Mo₆RuAl (space group Pm-3, #200) | DFT-PBEsol | speed of sound (longitudinal, polycrystalline) 6.267 km/s | aggregate shear-wave velocity VS 3.046 km/s | Debye temperature derived from elastic moduli 413.5 K